Simulation summary

rhombohedral Cd7S5Se2 (R3m, no. 160) by GAM → calculated E_gap 0.95 eV
rhombohedral Rb2ZrCl6 (rubidium hexachlorozirconate) (R-3, no. 148), +1.2% isotropic strain within the (11-20) plane by r2SCAN+D3(BJ)-ATM → calculated E_gap 3.97 eV
SnSi5 (I-4m2) by HSE06 hybrid DFT → calculated E_gap 0.81 eV
TiGe3O8 (C222) by HSE06 hybrid DFT → calculated E_gap 4.71 eV
orthorhombic Ga2S3 (gallium sesquisulfide) (Imm2, no. 44) by revTPSS → calculated E_gap 1.72 eV [experimental value: Ga2S3 (α, monoclinic, Cc): optical gap = 3.44 eV]
Ge (Ia-3) by HISS → calculated E_gap 0.00 eV
cubic MnCoNiZn (F-43m, no. 216) by HSE06 hybrid DFT → calculated E_gap 0.00 eV
tetragonal CaPbF4 (P4/mmm, no. 123) by HSE06 hybrid DFT → calculated E_gap 5.81 eV